DFT results

Au2Ba5O8 in I4/mmm, No. 139, at 300 K by r2SCAN meta-GGA -> wavenumber below which vibrational modes carry 50% of the heat current 49 cm⁻¹, wavenumber below which vibrational modes carry 90% of the heat current 293 cm⁻¹
YRhTe in F-43m, at 600 K by r2SCAN meta-GGA -> wavenumber below which vibrational modes carry 50% of the heat current 72 cm⁻¹, wavenumber below which vibrational modes carry 90% of the heat current 120 cm⁻¹
Cu2SrS2 in Pnma, No. 62, at 300 K by r2SCAN meta-GGA -> wavenumber below which vibrational modes carry 50% of the heat current 39 cm⁻¹, wavenumber below which vibrational modes carry 90% of the heat current 112 cm⁻¹
graphite (carbon) in P63/mmc, No. 194, at 300 K by r2SCAN+rVV10 -> wavenumber below which vibrational modes carry 50% of the heat current 289 cm⁻¹, wavenumber below which vibrational modes carry 90% of the heat current 560 cm⁻¹
ZnAgPS4 in I-4, No. 82, at 600 K by r2SCAN meta-GGA -> wavenumber below which vibrational modes carry 50% of the heat current 24 cm⁻¹, wavenumber below which vibrational modes carry 90% of the heat current 86 cm⁻¹
melilite-type MgBa2Ge2O7, at 600 K by r2SCAN meta-GGA -> wavenumber below which vibrational modes carry 50% of the heat current 40 cm⁻¹, wavenumber below which vibrational modes carry 90% of the heat current 302 cm⁻¹
lithium oxide in Fm-3m, No. 225, at 300 K by r2SCAN meta-GGA -> wavenumber below which vibrational modes carry 50% of the heat current 232 cm⁻¹, wavenumber below which vibrational modes carry 90% of the heat current 431 cm⁻¹
Ca6Ni5O15 in P21, at 600 K by r2SCAN+U -> wavenumber below which vibrational modes carry 50% of the heat current 60 cm⁻¹, wavenumber below which vibrational modes carry 90% of the heat current 166 cm⁻¹
Er2Be2GeO7 in P-421m, at 300 K by r2SCAN meta-GGA -> wavenumber below which vibrational modes carry 50% of the heat current 50 cm⁻¹, wavenumber below which vibrational modes carry 90% of the heat current 176 cm⁻¹
AlMnAg2Te4 in I-4, No. 82, at 300 K by r2SCAN+rVV10 -> wavenumber below which vibrational modes carry 50% of the heat current 20 cm⁻¹, wavenumber below which vibrational modes carry 90% of the heat current 65 cm⁻¹
Ca3N2 in C2/m, at 300 K by r2SCAN meta-GGA -> wavenumber below which vibrational modes carry 50% of the heat current 81 cm⁻¹, wavenumber below which vibrational modes carry 90% of the heat current 255 cm⁻¹
SrCrO4 in P21/c, at 300 K by r2SCAN meta-GGA -> wavenumber below which vibrational modes carry 50% of the heat current 48 cm⁻¹, wavenumber below which vibrational modes carry 90% of the heat current 158 cm⁻¹
KCa12Si4O26S2F in R-3m, No. 166, at 300 K by r2SCAN meta-GGA -> wavenumber below which vibrational modes carry 50% of the heat current 53 cm⁻¹, wavenumber below which vibrational modes carry 90% of the heat current 186 cm⁻¹
ordered Ga0.25Al0.75N in Pm, No. 6, at 600 K by r2SCAN meta-GGA -> wavenumber below which vibrational modes carry 50% of the heat current 112 cm⁻¹, wavenumber below which vibrational modes carry 90% of the heat current 338 cm⁻¹
VY3O6 in Cmc21, No. 36, at 300 K by r2SCAN+U -> wavenumber below which vibrational modes carry 50% of the heat current 59 cm⁻¹, wavenumber below which vibrational modes carry 90% of the heat current 180 cm⁻¹
Ba3CoC3N3 in P63/m, No. 176, at 300 K by r2SCAN meta-GGA -> wavenumber below which vibrational modes carry 50% of the heat current 37 cm⁻¹, wavenumber below which vibrational modes carry 90% of the heat current 92 cm⁻¹